DFT results

Within HSE12, the (10-10) surface of Zn3SeTe2 (P63mc) (3.6 Å film) is found to have a calculated minimum vertical band gap of 3.137 eV.
The (110) surface of Ca2ZnO3 (Cmc21) (11.2 Å film) was studied in DFT (LDA) (remark: doubtful: the cells may differ in a second way, such as a distortion that only some of them made, so their differences needn't come from the stated change), where its calculated minimum vertical band gap equals 1.935 eV.
Within DFT-PBEsol, a (001) surface slab of Lu2ZrO5 (thickness ≈ 11 Å, indices referred to the ordered cell, La substituted for the outermost Lu) is found to have a calculated minimum vertical band gap of 2.308 eV.
Within r2SCAN+D3(BJ), a freestanding sheet of InSiTe3 (P-31m) (layer count 3) is found to have a calculated minimum vertical band gap of 0.845 eV.
Within DFT-HSE06, a (001) slab of ZrF4 (P2_1/c) (slab thickness = 3.8 Å) is found to have a calculated minimum vertical band gap of 7.092 eV.
CdHgZnTe3 (P3m1) was studied in HSE06@PBE, where its calculated minimum vertical band gap equals 0.850 eV.
A (0001) slab of Ag3Te (P6_3/mmc) (slab thickness = 4.7 Å) was studied in HISS, where its calculated minimum vertical band gap equals 0.972 eV.
Within HISS+SOC, a (010) slab of TiGa2F8 (C2/m) (slab thickness = 10.3 Å) is found to have a calculated minimum vertical band gap of 2.890 eV.
A (010) slab of YScO4 (Cm) (slab thickness = 8.9 Å) was studied in HISS, where its calculated minimum vertical band gap equals 4.700 eV.
Ga3P2As (Cc) was studied in DFT-r2SCAN, where its calculated minimum vertical band gap equals 1.785 eV.
Within DFT-r2SCAN, the (100) surface of MgAg2GeS4 (I-4) (5.6 Å film) is found to have a calculated minimum vertical band gap of 2.170 eV.
A (110) slab of Pb4SnSe5 (C2/m) (slab thickness = 8.1 Å) was studied in DFT-HSE06, where its calculated minimum vertical band gap equals 1.532 eV.